{"compound": "NbSbO4", "space_group": "Pna2_1", "system": "Nb antisite on the Sb site", "method": "DD-RSH-CAM", "(+2/+1) CTL above the VBM [eV]": 2.74, "(+2/+1) CTL below the CBM [eV]": 1.56, "(+1/0) CTL above the VBM [eV]": 2.97, "(+1/0) CTL below the CBM [eV]": 1.32}
{"compound": "SnO", "space_group": "Pmn21", "system": "interstitial Cu", "method": "r2SCAN+rVV10 with HSE06 band edges", "(+1/0) CTL above the VBM [eV]": 2.04, "(+1/0) CTL below the CBM [eV]": 0.04}
{"compound": "Sr2AlGeP", "space_group": "P2_1/m", "system": "Mg incorporated on the Al sublattice, in the growth that favours it most", "method": "r2SCAN+rVV10 with HSE06 band edges", "defect formation energy of the 0 charge state for EF at the valence band edge [eV]": 1.10, "defect formation energy of the -1 charge state for EF at the valence band edge [eV]": 1.11}
{"compound": "MnP-type FeP", "space_group": "Pnma", "system": "(001) surface, ending in P over Fe", "method": "DFT (r2SCAN)", "specific surface energy [J/m²]": 2.17}